First-principles data

| formula | symmetry | theory | result |
|---|---|---|---|
| Pd5ZnS | P4/mmm | r²SCAN | net magnetization 0.00 μB/atom |
| mercury zinc selenide (HgZn2Se3) | #36 | r²SCAN | ΔHf -0.64 eV per atom |